Simulation summary

- alpha-alane (AlH₃): DFT-r2SCAN (remark: doubtful) m_h* (harmonic average over directions) 2.053 m_0
- yttrium niobate (space group P4̄m2), external pressure of 8 GPa: DFT-PBEsol m_h* (harmonic average over directions) 1.376 m_0
- NbVO₅ (space group Cm): LAK m_h* (harmonic average over directions) 2.066 m_0
- AlNbO4 (space group P-4m2): DFT-PBE (remark: doubtful) m_h* (harmonic average over directions) 1.047 m_0
- barium calcium tungstate (space group I4/m), under biaxial strain of -1.2% in the (110) plane: DFT-PBEsol (remark: doubtful) m_h* (harmonic average over directions) 3.288 m_0
- Ca3SbPO8 (space group R3m), on the lattice of Ca3AsPO8: DFT-PBE (remark: doubtful) m_h* (harmonic average over directions) 1.918 m_0
- Y₄AsO₄Cl (space group P2/m): DFT-r2SCAN (remark: doubtful) m_h* (harmonic average over directions) 0.721 m_0
- Cd₄S₃Te (space group Cm), external pressure of 4 GPa: DFT-PBE m_h* (harmonic average over directions) 0.269 m_0